Computed values

According to PBEsol, Ba2S3 (I41md) (+1.5% uniaxial strain along [001]) (remark: without LO-TO splitting) has a maximum zone-center phonon frequency (no LO-TO splitting) of 474 cm^-1. At the r2SCAN level, bcc cobalt metal shows a net magnetization of 1.9 Bohr magnetons per atom. Experiment gives Co (Im-3m) a saturation moment per atom of 1.41 μB (bcc). According to PBE, ZrTaC2 (Pmm2) has a D_calc of 9.776 g/cc, a mean nearest-neighbour distance of 2.281 Å, an a of 2.895 Å, a unit-cell edge length b of 3.150 Å, a cell parameter along the c axis of 5.517 Å and a ⟨dNN⟩ (C site, 12-fold coordination) of 2.670 Å. At the PBEsol level, a freestanding sheet of ordered ScInSe0.5S1.5Te shows an average two-dimensional elastic modulus E2D of 81.17 N/m. At the LDA+SOC level, CNTaZr (P3m1, no. 156) (+2.4% [1-100] uniaxial strain) shows a calculated band-gap energy of 0.0 eV. According to PBEsol, ordered Mg2Sn0.5Si0.5O4 (P3m1, no. 156) (+0.5% [0001] uniaxial strain) has a mean lateral strain ε_lat of -0.134 %. At the r2SCAN level, a freestanding sheet of HfS8Sn3 shows an EA of 5.8 eV. According to r2SCAN+D3(BJ), Ga2GeTe4 (R-3m, no. 166) has an a of 3.936 Å, a D_calc of 6.294 g/cc, a mean nearest-neighbour distance of 2.741 Å, a smallest first-neighbour distance of germanium of 2.823 Å and a longest Ge–neighbour distance in the first coordination sphere of 2.823 Å. At the GLLB-SC level, tungsten(VI) sulfide (WS3) (P-42_1m, no. 113) (at 1 GPa) shows a calculated lowest direct bandgap of 1.387 eV. At the PBE level, cesium thallium trichloride (CsTlCl3) (Fm-3m, no. 225) (+1% [111] uniaxial strain) (remark: doubtful) shows an electron band mass of 0.31 m_0. At the LDA level, Ge2Sc2Se5 (P-3m1, no. 164) shows a harmonic average of the effective mass of holes over crystal directions of 0.663 m_0. According to PBE+D3(BJ), MoS2Se2Ta (P-6m2, no. 187) (remark: doubtful: the average over energy may be far from the value at the Fermi level itself, and can even change the other way) has a density of states within about 0.2 eV of the Fermi energy of 0.441 states/eV per atom. At the LDA level, Ca2O6SnTa (P4/mmm, no. 123) (at 10 GPa) shows an a of 5.544 Å, a cell parameter along the c axis of 3.911 Å, a D_calc of 6.572 g/cc, a mean nearest-neighbour distance of 2.119 Å, a smallest first-neighbour distance of tantalum of 1.956 Å and a longest Ta–neighbour distance in the first coordination sphere of 1.957 Å. At the PBE+D4 level, Ga2NP (P-6m2, no. 187) (remark: doubtful: it includes the strain energy of another functional's geometry) shows a ΔHf of 0.4 eV/atom. At the PBE level, VNiSi (F-43m) shows an average volume per atom of 14 Å3/atom. According to HSE06, F4MnNa2 (I4/mmm, no. 139) has a net magnetization of 0.0 Bohr magnetons per atom. According to r2SCAN, C2Mo3N2Nb (Pm, no. 6) has an average volume per atom of 10 Å3/atom. According to PBEsol, NbW (P3m1, no. 156) has a density of states within about 0.2 eV of the Fermi energy of 0.835 states/eV per atom. At the r2SCAN level, Hf3Si8W (Amm2, no. 38) shows a ΔHf of -0.4 eV/atom. According to PBE, AgNiF4 (Cmmm) has a ΔHf of -1.4 eV/atom. At the PBE level, ordered Zr0.5Hf0.5S2 (R-3m, no. 166) (remark: doubtful: the gap is so narrow that the bands may be crossed or inverted) shows a calculated band-gap energy of 0.1 eV. According to PBE, N2RuZr (R-3m, no. 166) (biaxially strained by +2% in the (0001) plane, cell otherwise fixed) (remark: without LO-TO splitting) has a maximum zone-center phonon frequency (no LO-TO splitting) of 532 cm^-1. According to HSE06@PBE, a sheet of SnSSe (+3% biaxial strain in its plane) has a calculated band-gap energy of 1.6 eV. At the PBEsol level, lithium fluoride (LiF) shows a G_VRH of 52.36 GPa, a Young's modulus E in the Hill approximation of 126.7 GPa, a C11 of 127.0 GPa, a C12 of 45.58 GPa and a C44 of 61.97 GPa. In the lab, LiF (Fm-3m) shows a shear modulus of 45 GPa, a Young's modulus of 110 GPa, a C11 of 111 GPa (rock-salt, single crystal, 293 K), a C12 of 45.6 GPa (single crystal) and a C44 of 62.9 GPa (single crystal, Brillouin scattering).